{"compound": "orthorhombic gadolinium aluminate", "method": "PBEsol, on the structure from r2SCAN, of the electrons alone, at long wavelengths", "refractive index calculated with the PBEsol functional": 2.147, "Δn (PBEsol)": 0.033}
{"compound": "CuMnO2", "space_group": "C2/m", "method": "PBEsol, on the structure from r2SCAN, of the electrons alone, at long wavelengths", "refractive index calculated with the PBEsol functional": 3.313, "Δn (PBEsol)": 0.505}